Simulation summary

half-Heusler LuAuSn; r2SCAN+rVV10; ρ 11.48 g/cm^3; ΔE vs. competing phases -151 meV/atom; E_coh 4.85 eV per atom